Computed values

We ran r2SCAN+rVV10 on a free-standing wurtzite (P6_3mc) GaN(0001) slab with 10 cation layers (2×2 cell, with 1 × (N³⁻ added on the positive face and N³⁻ taken off on the negative face) per 35 Å² cell) (remark: not checked against measurements) and found that its interlayer spacing between cation layers 7 and 8 (numbered from the positively polarized surface) is 2.590 Å, its interlayer spacing between cation layers 8 and 9 (numbered from the positively polarized surface) is 2.592 Å and its interlayer spacing between cation layers 9 and 10 (numbered from the positively polarized surface) is 2.589 Å.